First-principles data

- o-hafnium(IV) oxide [Pca21, orthorhombic], H_{i}-La_{Hf} complex, charge +1, spin 1/2, about C1 symmetry, nucleus: O with 1 O at 2.07 Å and 4 Hf at 2.21 to 2.29 Å, 2.07 Å from the atom with the most spin: DFT-HSE06 (remark: a lower, rearranged state exists; the electron may be partly the host's own) ¹⁷O isotropic hyperfine coupling constant -70.6 MHz, uniaxial hyperfine constant b of the oxygen-17 nucleus (A∥ = a + 2b) -65.5 MHz, ¹⁷O quadrupole coupling constant -6.30 MHz, nuclear quadrupole coupling asymmetry η 0.25, Voronoi spin population of the atom 0.397 electrons, spin-up minus spin-down s occupation in the atom's PAW sphere 0.011 electrons